{"compound": "cubic TaZr3C4", "space_group": "Pm-3m", "method": "PET-MAD-S 1.6 (machine-learned potential)", "compression modulus [GPa]": 218}
{"compound": "tetragonal NiK2Cl5", "space_group": "I4mm", "system": "with the lattice vectors of Rb2NiCl5", "method": "MACE-MPA-0 (machine-learned potential)", "compression modulus [GPa]": 10}
{"compound": "monoclinic TaCrMg2N4", "space_group": "P2/m", "method": "SevenNet-0 (machine-learned potential)", "compression modulus [GPa]": 192}
{"compound": "Nb3Mo2Al", "space_group": "P4/mmm", "method": "PBEsol", "compression modulus [GPa]": 197}
{"compound": "triclinic CaAsP2", "space_group": "P-1", "method": "PET-OMAD-S (machine-learned potential)", "compression modulus [GPa]": 51}
{"compound": "orthorhombic AuLaOS", "space_group": "Cmme", "method": "SevenNet-0 (machine-learned potential)", "compression modulus [GPa]": 73}
{"compound": "monoclinic Sn2Cd2Sr", "space_group": "P21/m", "method": "PBEsol", "compression modulus [GPa]": 48}
{"compound": "hexagonal Ir3Mn2Ge", "space_group": "P63/mmc", "method": "r²SCAN", "remark": "not the ground state", "compression modulus [GPa]": 203}
{"compound": "trigonal ordered Zr0.75Ti0.25As", "space_group": "P3m1", "method": "PBEsol", "compression modulus [GPa]": 129}
{"compound": "hexagonal Co5Zr", "space_group": "P6/mmm", "method": "EAM (force field)", "compression modulus [GPa]": 184}
{"compound": "trigonal AlInSbAs", "space_group": "P3m1", "method": "LDA", "compression modulus [GPa]": 58}
{"compound": "cubic Laves phase LaAl2", "space_group": "Fd-3m", "experiment": "bulk modulus 69 GPa", "method": "PBEsol", "compression modulus [GPa]": 72}
{"compound": "cubic FeTa7", "space_group": "Im-3m", "method": "HSE12s", "compression modulus [GPa]": 200}
{"compound": "MgYRh2Si2", "space_group": "P-3m1", "method": "MACE-MPA-0 (machine-learned potential)", "compression modulus [GPa]": 114}
{"compound": "monoclinic Ga5P2As2Sb", "space_group": "C2", "method": "r²SCAN", "compression modulus [GPa]": 73}
{"compound": "monoclinic PtSe2O8", "space_group": "C2/m", "system": "with the lattice vectors of PtS2O8", "method": "r2SCAN+rVV10", "compression modulus [GPa]": 43}